HfS$_{10}$Sn$_4$ (#164) by DFT (LDA) → conduction-band effective mass 0.47 mₑ
AsInO$_4$ (#152) by MS2 → conduction-band effective mass 0.37 mₑ
InO$_4$ScZn (#160), under biaxial strain of +0.75% in the (11$\bar{2}$0) plane by DFT (r2SCAN) → conduction-band effective mass 0.28 mₑ
AsS$_3$Tl$_3$ (#160), under biaxial strain of +2% in the (11$\bar{2}$0) plane by rSCAN → conduction-band effective mass 0.36 mₑ
CMg$_2$Na$_2$S (#99), under biaxial strain of -0.75% in the (001) plane by PW91 → conduction-band effective mass 0.18 mₑ
Ba3ZrTi2O9 (Amm2) by WC → conduction-band effective mass 0.79 mₑ
TeBr2 (P42/mnm) by r2SCAN+D4 → conduction-band effective mass 0.48 mₑ
Ge2N2O (Cmc21), -0.5% uniaxial strain along [001] by LDA+SOC → conduction-band effective mass 0.32 mₑ
ordered Mg$_{0.5}$Cd$_{0.5}$Sn$_{0.5}$Ge$_{0.5}$O$_3$ (#146), uniaxially strained by -2% along [1$\bar{1}$00] by RPBE → conduction-band effective mass 0.24 mₑ
BeY2As2Te (P-6m2), on the lattice of BeLa2As2Te by DFT-PBEsol → conduction-band effective mass 0.65 mₑ
Cd2Hg2Cl3I5 (Pmm2), +3% biaxial strain in the (001) plane by PBE+D3(BJ) → conduction-band effective mass 0.24 mₑ
ordered Sc$_{0.4}$In$_{0.2}$Al$_{0.4}$N (#12), biaxially strained by +1% in the (010) plane, cell otherwise fixed by DFT-PBEsol → conduction-band effective mass 0.56 mₑ
Nb$_2$O$_6$Sn (#164), 2 GPa by DFT (r2SCAN) (remark: doubtful) → conduction-band effective mass 1.36 mₑ
Sn3S4Se2 (P-3m1) by DFT-PBEsol → conduction-band effective mass 0.34 mₑ
BaBiClO$_2$ (#63), biaxially strained by +2% in the (001) plane, cell otherwise fixed by PBE+D4 (remark: doubtful) → conduction-band effective mass 0.84 mₑ
ordered W$_{0.5}$Mo$_{0.5}$Se$_2$ (#187), under biaxial strain of +1% in the (0001) plane by DFT (LDA) → conduction-band effective mass 0.50 mₑ